Computed values

| Formula | System | Theory | Remark | E_seg relative to a substitutional site in bulk Mo (negative if bound) [eV] |
|---|---|---|---|---|
| Mo Σ7 (321)[-111] symmetric tilt GB (bcc) containing Pd | substitutional at the most compressed Mo site, one solute per 0.93 nm² | DFT (r2SCAN) | this method missed its lab check | -1.12 |